Simulation summary

PBEsol on r²SCAN geometries predicts that amorphous HfO2 with one added Al atom (mean over cells' lowest sites) (remark: not checked against measurements; a learned potential made the glass; charge or spin leaves the guest in some cells; a charge between them is left out, as it didn't stay on the guest) has a (3+/+) charge transition level above the VBM of 3.02 eV.

r²SCAN with HSE06 band edges predicts that a vanadium dopant on a Ga site in wurtzite GaN (space group P63mc) (remark: less sure for a partly filled d or f shell; the host's gap may be too narrow; this method missed its lab check) has a (2+/+) charge transition level above the VBM of 1.38 eV, a (2+/+) charge transition level below the CBM of 1.83 eV, a (+/0) charge transition level above the VBM of 1.99 eV and a (+/0) charge transition level below the CBM of 1.22 eV.

HSE06 hybrid DFT predicts that interstitial O in amorphous In-Ga-Zn-O with an In:Ga:Zn atomic ratio of 3:1:1 (at a site where it rests at charge 0 as a peroxide ion, with O bonded to Zn at 1.96 Å, In at 2.22 Å, In at 2.26 Å, and O bonded to Ga at 2.03 Å, Zn at 2.05 Å, In at 2.59 Å) (remark: a learned potential made the glass; not checked against measurements, and a related check on crystals missed; one site in one model) has a (0/2−) charge transition level above the VBM of 1.36 eV.

HISS predicts that a substitutional Mg impurity (MgSi) in c-Si (net spin 1 μB at charge -1 and 0 μB at charge -2) (remark: this method missed its lab check) has a (−/2−) charge transition level above the VBM of 0.99 eV and a (−/2−) charge transition level below the CBM of 0.43 eV.

dielectric-dependent range-separated hybrid r²SCAN predicts that a vacancy of S in free-standing monolayer MoS2 (2H) under 2% biaxial compression (remark: a charge is only barely stable; such values missed their lab check) has a (+/0) charge transition level above the VBM of 0.01 eV, a (+/0) charge transition level below the CBM of 3.00 eV and a CTL (+1/0) w.r.t. vacuum of -6.56 eV.

HSE06 + a hydrogenic model with r²SCAN's band mass predicts that a Sc dopant on a Zn site (ScZn) in GaInZnO4 (space group R3m) (remark: less sure for a partly filled d or f shell; the host's gap may be too narrow; this method missed its lab check) has a (+/0) charge transition level above the VBM of 3.01 eV and a (+/0) charge transition level below the CBM of 0.03 eV.

HSE06 hybrid DFT gives a Ni dopant on a La site (NiLa) in A-La2O3 (remark: less sure for a partly filled d or f shell; r2SCAN misplaces the host's 4f levels; the carriers may be the host's own; a charge may not be stable; the host's gap may be too narrow; this method missed its lab check) a (3+/2+) charge transition level above the VBM of 0.82 eV and a (3+/2+) charge transition level below the CBM of 4.45 eV.

r2SCAN meta-GGA gives the N-Al pair (NO–AlIn) in cubic In2O3 (in its lowest form at each charge) (remark: its two charges lie on unlike sites or axes; not checked against measurements) a (+/0) charge transition level above the VBM of 1.04 eV, a pressure coefficient of the energy separation from the VBM up to the (+1/0) level of -7 meV/GPa and a pressure coefficient of EC − ε(+1/0) of 41 meV/GPa.

HSE06 hybrid DFT gives substitutional defect Y_Se in an unsupported 2H-MoSe2 sheet one monolayer thick (remark: such values missed their lab check) a (+/0) charge transition level above the VBM of 0.50 eV, a (+/0) charge transition level below the CBM of 1.47 eV, a CTL (+1/0) w.r.t. vacuum of -5.22 eV, a (0/−) charge transition level above the VBM of 1.44 eV, a (0/−) charge transition level below the CBM of 0.54 eV and a CTL (0/-1) w.r.t. vacuum of -4.28 eV.

dielectric-dependent range-separated hybrid r²SCAN predicts that substitutional defect Cu_Mo in an unsupported 2H-MoTe2 sheet one monolayer thick (remark: the defect holds the carrier little better than the perfect sheet does; such values missed their lab check) has a (−/2−) charge transition level above the VBM of 1.70 eV, a (−/2−) charge transition level below the CBM of 0.20 eV and a CTL (-1/-2) w.r.t. vacuum of -3.70 eV.

r²SCAN with HSE06 band edges gives a Ta dopant on a Cd site (TaCd) in zinc-blende CdS (remark: spin-orbit coupling matters here, and is left out; less sure for a partly filled d or f shell; an unsure finite-size correction) a (3+/2+) charge transition level above the VBM of 1.10 eV and a (3+/2+) charge transition level below the CBM of 1.01 eV.

r²SCAN with HSE06 band edges gives an interstitial As atom (As_i) in Al2MgO4 spinel (remark: a lower state may be missing; the guest may have taken a host atom's site; an unsure finite-size correction; the host's gap may be too narrow) a (−/3−) charge transition level above the VBM of 5.57 eV and a (−/3−) charge transition level below the CBM of 1.61 eV.

HSE06 hybrid DFT predicts that the H-N pair (H_i–N_O) in monoclinic HfO2 (space group P21/c) (on the O site with 4 Hf neighbours at a mean 2.20 Å, net spin 1 μB at charge -1 and 0 μB at charge -2, in a metastable form at charge -1) (remark: one charge is never the lowest (negative U); the pair isn't bound at some charges) has a (−/2−) charge transition level above the VBM of 2.82 eV and a (−/2−) charge transition level below the CBM of 2.90 eV.

G0W0@r²SCAN + r²SCAN relaxation energies predicts that an interstitial Mo atom (Mo_i) in YAG (Al5Y3O12) (remark: a lower state may be missing; less sure for a partly filled d or f shell; the host's gap may be too narrow; not converged with the cell's size; not checked against measurements) has a (+/0) charge transition level above the VBM of 5.62 eV.

r²SCAN+rVV10 gives a vacancy of Pd in free-standing monolayer PdSe2 (pentagonal) (remark: such values missed their lab check) a (+/0) charge transition level above the VBM of -0.31 eV, a (+/0) charge transition level below the CBM of 1.92 eV, a CTL (+1/0) w.r.t. vacuum of -5.92 eV, a (0/−) charge transition level above the VBM of 0.99 eV, a (0/−) charge transition level below the CBM of 0.62 eV and a CTL (0/-1) w.r.t. vacuum of -4.62 eV.

r²SCAN+rVV10 with HSE06 band edges gives an interstitial Ru atom (Ru_i) in ZnTe (space group F-43m) (remark: a lower state may be missing; spin-orbit coupling matters here, and is left out; less sure for a partly filled d or f shell; a charge may not be stable) a (0/2−) charge transition level above the VBM of 2.10 eV and a (0/2−) charge transition level below the CBM of 0.22 eV.

HSE06 hybrid DFT predicts that an Ir dopant on an Al site (IrAl) in sapphire (Al2O3) (net spin 0 μB at charge 0 and 1 μB at charge -1) has a (0/−) charge transition level above the VBM of 6.38 eV and a (0/−) charge transition level below the CBM of 1.74 eV.

rev-vdW-DF2 predicts that Ga on S's site in free-standing monolayer GaS (remark: the same atoms are lower as another defect; such values missed their lab check) has a (2+/+) charge transition level above the VBM of -0.53 eV, a (2+/+) charge transition level below the CBM of 2.96 eV, a CTL (+2/+1) w.r.t. vacuum of -6.97 eV, a (+/0) charge transition level above the VBM of 0.38 eV, a (+/0) charge transition level below the CBM of 2.05 eV and a CTL (+1/0) w.r.t. vacuum of -6.07 eV.

HSE06 hybrid DFT gives vanadium (V, which isn't a vacancy) on Zr's site in Pb2ZrTiO6 (space group R3m) (remark: less sure for a partly filled d or f shell; the host's gap is unsure; this method missed its lab check) a (+/0) charge transition level above the VBM of 1.80 eV, a (+/0) charge transition level below the CBM of 2.13 eV, a (0/−) charge transition level above the VBM of 2.29 eV and a (0/−) charge transition level below the CBM of 1.64 eV.

DD-RSH-CAM gives a C dopant on an O site (CO) in ZrO2 (space group Pca21) (on the 4a site with 3 Zr + 1 O neighbours at a mean 2.23 Å) a (0/2−) charge transition level above the VBM of 3.86 eV and a (0/2−) charge transition level below the CBM of 2.60 eV.

DD-r²SCAN gives an interstitial N atom (N_i) in ordered Hf0.5Zr0.5O2 (space group Pc) (an ordered alloy, in its lowest form at each charge) (remark: not checked against measurements) a (0/−) charge transition level above the VBM of 3.03 eV, a pressure coefficient of the energy separation from the VBM up to the (0/-1) level of -13 meV/GPa and a pressure coefficient of EC − ε(0/-1) of 26 meV/GPa.

r²SCAN with HSE06 band edges + a polaron self-interaction correction gives a Sr dopant on a Ti site (SrTi) in rhombohedral TiBaO3 (space group R3m) (remark: the host's gap is unsure) a (−/2−) charge transition level above the VBM of 0.66 eV and a (−/2−) charge transition level below the CBM of 3.30 eV.

r2SCAN meta-GGA gives an interstitial Ir atom (Ir_i) in alpha-quartz SiO2 (space group P3221) (in its lowest form at each charge) (remark: not checked against measurements) a (+/0) charge transition level above the VBM of 3.07 eV, a pressure coefficient of the energy separation from the VBM up to the (+1/0) level of 55 meV/GPa and a pressure coefficient of EC − ε(+1/0) of 38 meV/GPa.

r²SCAN+rVV10 gives Sb_Se in free-standing monolayer 1T-PtSe2 (remark: such values missed their lab check) a (+/0) charge transition level above the VBM of -0.01 eV, a (+/0) charge transition level below the CBM of 1.58 eV, a CTL (+1/0) w.r.t. vacuum of -5.96 eV, a (0/−) charge transition level above the VBM of 0.77 eV, a (0/−) charge transition level below the CBM of 0.81 eV and a CTL (0/-1) w.r.t. vacuum of -5.18 eV.